Within LDA, a Bi atom occupying a Ge lattice site (next to 4 Si) in GeSi (P3m1) (1-in-16 replacement) is found to have a computed energy gap between occupied and unoccupied states of 0.000 eV. As measured, InN (P63mc) has a band gap of 0.67 eV (direct). indium mononitride (InN) was studied in PBEsol, where its computed energy gap between occupied and unoccupied states equals 0.000 eV and its computed largest Eg near the Fermi energy equals 0.200 eV. Within HSE06, Cl substituting for O (next to 2 Ta) in K2TaNbO6 (P4/mmm) (8.33% Cl) is found to have a computed energy gap between occupied and unoccupied states of 0.000 eV. Within r2SCAN, Cd substituting for In in zinc-blende InSb (F-43m) (1 in 16) is found to have a computed energy gap between occupied and unoccupied states of 0.000 eV. Within PBE, a neutral Sb vacancy (site 1 of 5) in In4AlSb5 (Cm) (30-atom cell) is found to have a computed energy gap between occupied and unoccupied states of 0.000 eV. Within HSE06@PBE, a neutral Si vacancy in Zn2SiO4 (I-42d) (28-atom cell) is found to have a computed energy gap between occupied and unoccupied states of 1.986 eV, a net spin magnetisation per cell of 4 Bohr magnetons and a maximum spin magnetic moment on a single atom of 0.479 Bohr magnetons. Neutral antisite Se on the Hg sublattice (site 2 of 3) in Hg3SeTe4Zn2 (Cm) (supercell size: 30 atoms) was studied in PBEsol, where its computed energy gap between occupied and unoccupied states equals 0.161 eV. A Bi atom occupying a Te lattice site (site 2 of 3) in Mg4STe3 (P3m1) (1-in-12 replacement) was studied in HSE06, where its computed energy gap between occupied and unoccupied states equals 0.000 eV. A Bi atom occupying a Te lattice site in Cu2Li2SeTe (P4mm) (1-in-4 replacement) was studied in WC, where its computed energy gap between occupied and unoccupied states equals 0.000 eV. As2Ga2In3P3 (Cm) was studied in LDA, where its computed energy gap between occupied and unoccupied states equals 0.037 eV. Ga3In2N5 (R3m) was studied in PBEsol, where its computed energy gap between occupied and unoccupied states equals 0.183 eV. Within PBE0@PBE, neutral H at an interstitial site in CO6Si2 (C2) (supercell size: 36 atoms) is found to have a computed energy gap between occupied and unoccupied states of 4.447 eV, a net spin magnetisation per cell of 1 Bohr magnetons and a maximum spin magnetic moment on a single atom of 0.280 Bohr magnetons.